First-principles data

At the HISS level, Ta5WFe4 in P4/mmm, tetragonal (at a pressure of 3 GPa) shows a computed bandgap of 0.00 eV.

According to vdW-DF2, AuAlO2 in R3m, rhombohedral has a V/N of 14.5 A^3/atom.

According to GGA-PBEsol, Pt5Ni4Co in P4/mmm, tetragonal has a N(E) within ~0.2 eV of E_F of 1.433 states/eV per atom, a spin polarisation of the electronic states near the Fermi level of -42.51 % and a maximum local spin moment of 1.867 μB.

According to r2SCAN+rVV10, MgGe2 in P42/mnm has a mass density of 3.742 g/cm^3, a mean nearest-neighbor separation of 2.381 Å, a length of lattice vector a of 5.287 Å, a c-axis length of 5.384 Å and an average distance from the Ge site to its first coordination shell of 2.270 Å.

According to MACE-MPA-0 (machine-learned potential), Ba2ZrPbO6 in P4/mmm, tetragonal (remark: without LO-TO splitting) has a highest optical phonon frequency at Γ of 634 cm-1.

According to HSE12s, PuRh3 in Pm-3m, cubic (remark: doubtful) has a N(E) within ~0.2 eV of E_F of 1.762 states/eV per atom.

According to TASK, BaPdO3 in P6_3mc, hexagonal has an electron effective mass of 2.11 m_0.

According to r2SCAN+D3(BJ), Te2AsPCl2 in Cm has an electron effective mass of 0.28 m_0.

According to HSE, Ca3In2O6 in I4/mmm, tetragonal has a mass density of 4.624 g/cm^3, a mean nearest-neighbor separation of 2.121 Å, a length of lattice vector a of 4.058 Å, a c-axis length of 19.45 Å and an average distance from the Ca site to its first coordination shell of 2.457 Å.

According to AM05, Lu2SSe2 in Immm, orthorhombic (uniaxial [001] strain of +2%, laterally clamped) has a direction-averaged hole mass m_h (harmonic mean) of 0.335 m_0.

At the PET-OMat-S (machine-learned potential) level, Na3ReH6 in Fm-3m, cubic shows a polycrystalline shear modulus in the Voigt-Reuss-Hill approximation of 11.93 GPa, a Hill Young's modulus E_H of 32.53 GPa, an elastic tensor component C11 of 72.67 GPa, an elastic tensor component C12 of 23.03 GPa, an elastic tensor component C44 of 6.95 GPa and a ν_H of 0.363.

According to r2SCAN+rVV10, MoO3 in Cmcm, orthorhombic has a longest center-to-vertex distance in the Mo coordination polyhedron of 1.669 Å.

According to r2SCAN+D3(BJ), C5FeO5 in C2/c, monoclinic (under biaxial strain of +2% in the (001) plane) has an E_strained − E_unstrained of 0.539 meV per atom and a ⟨σ_∥⟩ (tension positive) of 0.261 GPa.

At the PET-OMat-S (machine-learned potential) level, Ga2Al3BN6 in R3, rhombohedral (remark: without LO-TO splitting) shows a highest optical phonon frequency at Γ of 773 cm-1.

According to GGA-PBEsol, TlAgPtF6 in P312, trigonal has an electron effective mass of 1.46 m_0.

According to HSE06@PBE, Ga4Al2P3As3 in Pm (+1.2% uniaxial strain along [100]) has a computed direct band gap of 1.986 eV.